Q: What does HSE give for Ge3SeTe2 (Pmmn, #59) (under biaxial strain of +2% in the (100) plane)?
A: The longest center-to-vertex distance in the Ge coordination polyhedron is 3.343 Å and the lattice strain perpendicular to the (100) planes is -0.622 %.

Q: What does HSE give for SrBa2Te3 (P-3m1, #164)?
A: The m_e* is 0.36 mₑ.

Q: What does GFN1-xTB (tight binding) give for HfGeSi4N8 (Pm)?
A: The harmonic mean of the directional hole effective masses is 2.817 mₑ, the G_VRH is 31.63 GPa, the VRH Young's modulus is 88.86 GPa, the Poisson's ratio (Voigt–Reuss–Hill average) is 0.405 and the aggregate compressional wave velocity V_P is 6.561 km/s.

Q: What does BEEF-vdW give for FeCoAl2 (I4/mmm)?
A: The near-Fermi-level density of states (DOS, window half-width ≈ 0.4 eV) is 0.990 states/eV per atom.